Simulation summary

According to PW91, rutile hafnium(IV) oxide (remark: doubtful: it includes the strain energy of another functional's geometry) has an energy difference ΔE with respect to the fluorite structure of -50.61 meV atom⁻¹.
At the DFT (PBEsol) level, anatase-type ZrO2 (I41/amd) shows an energy difference ΔE with respect to the fluorite structure of 4.07 meV atom⁻¹.